First-principles data

compound, space group, system, method, remark, result
gas-phase dissociative ionization e⁻ + HfBr(NMe2)3 → Hf(NMe2)3⁺ + Br + 2 e⁻, -, -, r²SCAN-D4//ωB97X-D3(BJ), not checked against measurements, thermodynamic threshold (T = 0 K) 10.27 eV
Cu, Fm-3m, "manganese as a solute on the (111) face, unreconstructed (332) vicinal face, close-packed B ledges with triangular microfacets, 11.7 Å terraces, Mn(ad) in an hcp hollow on the terrace, one per 7.6 Å of ledge", PBEsol, converged only to about 0.04 eV, work-function shift Δφ with respect to the clean surface -0.60 eV
3C-SiC, -, "P_Si defect, q = +1, n_def = 1 × 10²⁰ cm⁻³, no scattering by free carriers", r²SCAN + T-matrix and Boltzmann transport, this method missed its lab check on dopants that give free carriers; the defect's scattering is probably a little low, "avg. phonon-defect scattering rate (ΔIFC only, f = 2 THz) 0.0034 ns⁻¹; avg. phonon-defect scattering rate (ΔIFC only, f = 3 THz) 0.018 ns⁻¹; avg. phonon-defect scattering rate (ΔIFC only, f = 4 THz) 0.064 ns⁻¹; avg. phonon-defect scattering rate (ΔIFC only, f = 6 THz) 0.58 ns⁻¹; avg. phonon-defect scattering rate (ΔIFC only, f = 8 THz) 3.5 ns⁻¹; avg. phonon-defect scattering rate (ΔIFC only, f = 12 THz) 10 ns⁻¹"
"Cl-covered monoclinic HfO2(-111), 9.2 Cl atoms/nm²", -, "ligand transfer Cl* + Al(CH3)3 → CH3* + AlCl(CH3)2, which hands CH3 to a top Hf atom (originally bonded to 4 O and 3 Cl), lateral cell area of 1.31 nm²", RPBE//r²SCAN+rVV10, not checked against measurements; includes the strain of a crowded layer, binding energy of the reactant on the surface before reaction (negative if bound) 0.12 eV
"InGaZnO4 (amorphous, low density, 5.24 g/cm³)", -, "O atom (bonded to 1 Ga and 2 Zn at 1.84 to 1.98 Å), pristine, quenched model 5", LAK on r²SCAN geometries, such values missed their lab check; a learned potential made the glass, C_Q (e²qQ/h) of ¹⁷O 3.24 MHz
α-quartz SiO2, P3221, "Sn on Si's site next to interstitial O, charge +1, spin 1/2, about C1 symmetry, nucleus: O with 1 O at 1.32 Å and 1 Sn at 2.20 Å, part of the defect and with the most spin", DD-PBE0 on HSE06 geometries, -, ¹⁷O hyperfine coupling (Axx + Ayy + Azz)/3 -66.4 MHz; ¹⁷O dipolar hyperfine coupling T (A∥ = a_iso + 2T) -106 MHz; quadrupolar coupling constant χ of oxygen-17 15.6 MHz; atomic spin population (Voronoi partitioning) 0.606 electrons
TiN, Fm-3m, "isolated 0.75 nm thick (110) slab, 5-layer slab at 300 K, current in the [1-10] direction", PBEsol on rescaled r²SCAN geometries, not checked against measurements, ballistic conductance divided by width (Gb/W) 8.50 G₀/nm; conductance per unit cross-section in the ballistic limit 0.885 ×10¹⁵ S/m²; ballistic conductance per unit area relative to bulk 0.698; ratio of electrical conductivity to that of the bulk for a common constant relaxation time 0.454
bare Mo(110) surface, -, "reaction MoCl5 → MoCl4* + Cl* at a full inhibitor layer of butylphosphonic acid (bound by BuPO3H2 → PC4H10O3* + ½ H2; 5.9 per nm²), lateral cell area: 1.54 nm²", r²SCAN+rVV10, "not checked against measurements; from a constrained structure, not a true saddle; the adsorbed precursor is ionized, so this holds only at about one per cell", "ETS − EIS, with the adsorbed state as initial state (IS) 7.53 eV"
cyclo[CH(SiH2)CHCHCHCH](ads) → cyclo[CH(SiH)CHCHCHCH](ads) + H(ads) on the mixed Ru/Si-terminated (110) surface of CsCl-structured RuSi, -, -, rev-vdW-DF2, -, transition-state Si–H bond length for the bond being broken 3.62 angstrom; TS imaginary mode frequency with a frozen slab (absolute value) 457 cm-1; net Bader charge of the adsorbate at the transition state -0.23 e; zero-point energy contribution to the forward activation barrier -0.10 eV
polar orthorhombic ZrO2 (space group 29) with cation-site Y at 6.25% and compensating O vacancies on 1.56% of the O sublattice, -, "ε_biax = 0%, (001) film, one Zr30Y2O63 SQS, monodomain, axes: 1 long, 3 along P (P = 0 in fluorite)", LDA, not checked against measurements, piezoelectric tensor component e33 -1.63 C/m²; piezoelectric tensor component e31 -0.71 C/m²; piezoelectric tensor component e32 -1.60 C/m²; piezoelectric tensor component e15 -0.09 C/m²; piezoelectric tensor component e24 0.77 C/m²
gas-phase reaction TiBr(NMe2)3 → TiBr(NMe2)2 + NMe2, -, -, ωB97M-V//PBE0-D3(BJ), "not checked against measurements; unsure, as CCSD(T) disagrees", "reaction enthalpy for bond cleavage at 298 K 314.7 kJ mol⁻¹; free energy change ΔG for the reaction at 298 K, 1 bar 252 kJ mol⁻¹; free energy change ΔG for the reaction at 500 K, 1 bar 209 kJ mol⁻¹; free energy change ΔG for the reaction at 700 K, 1 bar 167 kJ mol⁻¹"
amorphous gallium-zinc oxide (5:1 Ga:Zn), -, "O atom (bonded to 3 Ga; 3.04 Å from the defect) at an O vacancy (charge 0; the missing O was bonded to 3 Ga; nearest metals Ga at 1.4 Å, Ga at 1.5 Å, Ga at 2.1 Å, Ga at 3.2 Å and Ga at 3.3 Å)", LAK on r²SCAN geometries, such values missed their lab check; a learned potential made the glass, C_Q (e²qQ/h) of ¹⁷O 5.42 MHz
amorphous Al2O3 with 7.2 OH/nm², -, "reaction [C2H5O]* + MoCl5 → Cl* + [C2H5O]MoCl4 at a full inhibitor layer of ethanol (bound by EtOH + OH* → C2H5O* + H2O; 5.4 per nm²), surface cell area 1.11 nm², p = 10 Pa", transition-state theory on rev-vdW-DF2//r²SCAN+rVV10, "not checked against measurements; from a constrained structure, not a true saddle; one patch of a glass that a learned potential made; the slab has a lower form; with estimated vibrations", "Arrhenius Ea of the reaction from the adsorbed state at 400 °C 0.52 eV; log10 of the surface reaction rate constant relative to the adsorbed state, k in s⁻¹, T = 400 °C 9.3; log10 γ (γ = reaction probability per collision) at 400 °C -4.9"
gas-phase abstraction from SiH3N(CH3)2 by atomic chlorine to form SiH3N(CH2)(CH3) and HCl, -, -, r²SCAN-D4//ωB97X-D3(BJ), -, ΔH_rxn at 298 K -63.3 kJ mol⁻¹
amorphous In-Ga-Zn-O (In:Ga:Zn = 3:1:2), -, "In atom (bonded to 6 O at 2.18 to 2.30 Å), pristine, quenched model 2", r²SCAN, "such values missed their lab check, which had only other elements; a learned potential made the glass", ¹¹⁵In C_Q -67 MHz; asymmetry parameter η of the electric field gradient tensor 0.45
gas-phase reaction LaPhCl2 → LaCl2 + Ph, -, -, a collision-limit estimate on r²SCAN-D4//PBE0-D3(BJ), not checked against measurements, log10 of the upper-bound first-order rate constant (s⁻¹) in the high-pressure limit at 200 °C -15.6; log10 of the upper-bound first-order rate constant (s⁻¹) in the high-pressure limit at 300 °C -9.6; log10 of the upper-bound first-order rate constant (s⁻¹) in the high-pressure limit at 400 °C -5.3
Ru_4 cluster on the clean AlN(10-10) surface, -, adsorbed without reacting with the surface, r²SCAN+rVV10, "this method missed its lab check; a larger cell may hold a lower, longer shape; its magnetic state differs between methods", energy of the heaped or upright form less the flat-lying form 0.41 eV
amorphous indium-gallium oxide (1:2 In:Ga), -, "In atom (with a share of the trapped electrons; neighbours O at 2.02, 2.08 and 2.51 Å; nearest metal In at 2.72 Å; 2.62 Å from the defect) at an O vacancy holding one H (charge -1; as H on metal; the missing O was bonded to 2 In and 2 Ga; nearest metals Ga at 1.9 Å, Ga at 2.4 Å, In at 2.5 Å, In at 2.6 Å and In at 2.7 Å)", r²SCAN ΔSCF, "not checked against measurements; a learned potential made the glass; metals trap two of the electrons, and in HSE06 such forms are almost never as stable as charge +1; without the cell's charged background, about 0.2 eV higher per unit of positive charge", In 3d core-level binding energy shift relative to the In average in the defect-free film -0.22 eV
7-cation-layer rutile (P42/mnm) SnO2(101) slab in vacuum, -, clean surface, r²SCAN+rVV10, not checked against measurements, γ_surf (mean of both faces) 1.93 J/m2; relative energy with respect to the bulk rutile phase (P42/mnm) 468.4 meV per cation; magnitude of the vacuum-level offset between the two faces 0.00 eV
amorphous SiO2 containing one OH for every six silicon atoms (simulated as Si36O75H6), -, "one CH4 molecule, one amorphous cell, at its Si7O7 ring bottleneck, nearest atom 2.1 Å from the center in the gas-free matrix, minimum penetrant–matrix distance H–O 2.04 Å", r²SCAN+rVV10, not checked against measurements; the glass is a bond-switching model; counted from a lower form of the glass; a lower path may be missing, "percolation barrier for permeation through the glass, measured from the free gas 1.70 eV; diffusion energy barrier ΔE_diff (top of the easiest pathway through the glass, with the lowest-energy site as zero) 1.99 eV; zero-point vibrational energy correction to the permeation barrier height 0.16 eV"
"freestanding (001)-oriented HfO2 thin film 6 cation layers thick, cut from the ferroelectric orthorhombic Pca2_1 phase", -, "polar axis along c, 1×2 cell of 52 Å² with 2 Nd on Hf sites in the middle layers, 1 O vacancy, and 2 each of OH⁻ added on the positive face and H⁺ on the negative face", r²SCAN+rVV10, not checked against measurements; the doped film is only metastable, mean effective co-ordination number of neodymium 6.0; mean neodymium bond length ⟨d⟩ 2.338 angstrom; average net Bader charge per Nd atom 2.13 e; nearest-neighbor Nd–Nd distance 3.50 angstrom; closest Nd-to-O-vacancy distance 1.83 angstrom; mean change of the bond vectors well away from the dopants 0.15 angstrom
"e + BCl2(OH) → Cl + BCl(OH)+ + 2e (dissociative ionization, gas phase)", -, -, ωB97M-V//ωB97X-D3(BJ), not checked against measurements, thermodynamic threshold (T = 0 K) 12.14 eV
"loss of one H atom from adsorbed CH3C(C)CH3 to the Ir(111) surface, leaving CH3C(C)CH2* and H*", -, -, rev-vdW-DF2, -, transition-state C–H bond length for the bond being broken 1.47 angstrom; TS imaginary mode frequency with a frozen slab (absolute value) 726 cm-1; net Bader charge of the adsorbate at the transition state -0.25 e; zero-point energy contribution to the forward activation barrier -0.13 eV
cyclo[CH2CH2CH2CHCH] adsorbed on Al-terminated Al3Ta(110), -, -, rev-vdW-DF2, this method missed its lab check on binding energies, "adsorption Gibbs free energy ΔG_ads(T, p) at T = 200 °C and p = 10 Pa, harmonic approximation 0.70 eV; adsorption Gibbs free energy ΔG_ads(T, p) at T = 300 °C and p = 10 Pa, harmonic approximation 0.97 eV; adsorption Gibbs free energy ΔG_ads(T, p) at T = 400 °C and p = 10 Pa, harmonic approximation 1.24 eV"